Calculated properties

At the rev-vdW-DF2//r2SCAN+rVV10 level, SiH₂Cl₂ adsorbed on GaAs(110) with one OH on each top Ga and one H on each top As (coverage 0.74 per nm², reacted: split into SiOH3Cl (with OH from the surface, unbound) and Cl (on Ga), 1 Si-Cl bond opened) (remark: not checked against measurements; the surface is metastable, as it has a lower form; other products may be lower) shows a reactive adsorption energy E_ads vs. gas-phase adsorbate (more negative = stronger binding) of -1.62 eV.
At the rev-vdW-DF2//r2SCAN+rVV10 level, acetic acid adsorbed on bare amorphous HfO2 (coverage 0.84 per nm², reacted: split into C2H3O2 (on Hf) and H (on O), 1 O-H bond opened) (remark: not checked against measurements; one small patch, and a learned potential made the glass; other products may be lower) shows a reactive adsorption energy E_ads vs. gas-phase adsorbate (more negative = stronger binding) of -2.39 eV.